Calculations on the neutral magnesium vacancy (V_Mg) in MgRuSn4 (space group No. 140) (24-atom simulation cell) with r²SCAN yield a mean outward relaxation of the nearest neighbours around the defect of -0.067 Å and a maximum change in position of a host atom of 0.109 Å. Calculations on the neutral phosphorus vacancy (V_P) in AlInGaPSb2 (space group No. 4) (24-atom simulation cell) with r²SCAN yield a mean outward relaxation of the nearest neighbours around the defect of -0.089 Å and a maximum change in position of a host atom of 0.899 Å.